DFT results

Calculations on FeNaS3 (R-3, no. 148) (biaxially strained by -1% in the (0001) plane) with r²SCAN yield a volume of 19 Å³ per atom.

With r2SCAN+D3(BJ), we obtain for NbS2 (P63/mmc) a volume of 19 Å³ per atom.

Calculations on SnAu2MgCa (F222, no. 22) with r²SCAN yield a volume of 23 Å³ per atom.

Calculations on Al4GaIn3La2 (Amm2, no. 38) with HSE yield a volume of 23 Å³ per atom.